Calculated properties

1. cubic InAs [F-43m], zinc in an interstitial position, N_defect = 1e20 cm^-3, charge state +2, free-carrier scattering omitted: HSE06 (partly with r2SCAN force constants) + T-matrix and Boltzmann transport (remark: the same calculation in r2SCAN missed its lab check on dopants that give free carriers; the defect's scattering is probably a little low) reduction in lattice thermal conductivity at 300 K 40 %, 300 K thermal resistivity rise due to defects 24 m K/kW
2. beta-Si3N4, bismuth incorporated on the silicon sublattice, orientationally averaged, 1×10²⁰ cm⁻³ defects in the -1 charge state, Bi displaced on relaxation into an interstitial–vacancy-like pair, without phonon–carrier scattering: r2SCAN + T-matrix and Boltzmann transport (remark: this method missed its lab check on dopants that give free carriers; the defect's scattering is probably a little low; this method makes the pure crystal's conductivity far too high; a defect's relative effect may be much too large) reduction in lattice thermal conductivity at 300 K 75 %
3. cubic GaAs, iridium incorporated on the gallium sublattice, q = +1, S = 1/2, n_def = 1 × 10²⁰ cm⁻³, no scattering by free electrons or holes: PBEsol (partly with r2SCAN force constants) + T-matrix and Boltzmann transport (remark: the same calculation in r2SCAN missed its lab check on dopants that give free carriers; the defect's scattering is probably a little low; leaves out scattering by the defect's spin or reorientation; rough, as its electronic state depends on the k-points) reduction in lattice thermal conductivity at 300 K 59 %, 300 K thermal resistivity rise due to defects 40 m K/kW
4. 3C-SiC, copper incorporated on the carbon sublattice, charge q = 0, 2S = 3, n_def = 1×10²⁰ cm⁻³: r2SCAN + T-matrix and Boltzmann transport (remark: this method missed its lab check; leaves out scattering by the defect's spin or reorientation; may not be converged in the phonon mesh) reduction in lattice thermal conductivity at 300 K 58 %, 300 K thermal resistivity rise due to defects 2.7 m K/kW
5. c-BN, iron incorporated on the boron sublattice, charge state -2, 3 unpaired electrons, free-carrier scattering neglected, defect concentration 1 × 10²⁰ cm⁻³: r2SCAN + T-matrix and Boltzmann transport (remark: this method missed its lab check on dopants that give free carriers; the defect's scattering is probably a little low; leaves out scattering by the defect's spin or reorientation) reduction in lattice thermal conductivity at 300 K 60 %, 300 K thermal resistivity rise due to defects 1.9 m K/kW
6. zinc-blende ZnSe [F-43m], C on Zn's site, neutral, 1e20 defects/cm³: HSE06 (partly with r2SCAN force constants) + T-matrix and Boltzmann transport (remark: the same calculation in r2SCAN missed its lab check; from a small supercell, whose images affect the defect strongly) reduction in lattice thermal conductivity at 300 K 51 %, 300 K thermal resistivity rise due to defects 59 m K/kW
7. ZnTe [F-43m], antimony incorporated on the tellurium sublattice, N_defect = 1e20 cm^-3, charge state -1, free-carrier scattering omitted: r2SCAN + T-matrix and Boltzmann transport (remark: this method missed its lab check on dopants that give free carriers; the defect's scattering is probably a little low; the change in the bonds probably reaches beyond the atoms calculated) reduction in lattice thermal conductivity at 300 K 4.5 %, 300 K thermal resistivity rise due to defects 2.6 m K/kW
8. rutile SnO2 [P42/mnm], C on O's site, charge -1, 1 unpaired electron, no free-carrier scattering, 1e20 defects/cm³, averaged over directions: r2SCAN + T-matrix and Boltzmann transport (remark: this method missed its lab check on dopants that give free carriers; the defect's scattering is probably a little low; leaves out scattering by the defect's spin or reorientation) reduction in lattice thermal conductivity at 300 K 9.6 %, 300 K thermal resistivity rise due to defects 2.3 m K/kW
9. w-AlN, nickel incorporated on the aluminum sublattice, orientation-averaged, defect charge -1, spin moment 2 μB, concentration 1·10²⁰ cm⁻³, neglecting scattering by free electrons and holes: HSE06 (partly with r2SCAN force constants) + T-matrix and Boltzmann transport (remark: the same calculation in r2SCAN missed its lab check on dopants that give free carriers; the defect's scattering is probably a little low; leaves out scattering by the defect's spin or reorientation; from a small supercell, whose images affect the defect strongly; the force constants are rough) reduction in lattice thermal conductivity at 300 K 65 %, 300 K thermal resistivity rise due to defects 5.4 m K/kW
10. ZnInGaO4 [R3m], Pb on Ga's site, ordered model, charge +1, no free-carrier scattering, 1e20 defects/cm³, averaged over directions: r2SCAN + T-matrix and Boltzmann transport (remark: this method missed its lab check on dopants that give free carriers; the defect's scattering is probably a little low; the real, disordered material conducts heat much less well; probably a little high, from the phonon mesh) reduction in lattice thermal conductivity at 300 K 24 %, 300 K thermal resistivity rise due to defects 14 m K/kW
11. hexagonal GaN, bismuth incorporated on the gallium sublattice, +2 charge state, 1 × 10²⁰ defects per cm³, excluding scattering by free carriers, isotropic average: PBEsol (partly with r2SCAN force constants) + T-matrix and Boltzmann transport (remark: the same calculation in r2SCAN missed its lab check on dopants that give free carriers; the defect's scattering is probably a little low; from a small supercell, whose images affect the defect strongly) reduction in lattice thermal conductivity at 300 K 61 %, 300 K thermal resistivity rise due to defects 7.1 m K/kW
12. AlSb [F-43m], Cl on Sb's site, neutral, Cl relaxed off the site, like an interstitial beside a vacancy, 1e20 defects/cm³: r2SCAN + T-matrix and Boltzmann transport (remark: this method missed its lab check) reduction in lattice thermal conductivity at 300 K 74 %, 300 K thermal resistivity rise due to defects 44 m K/kW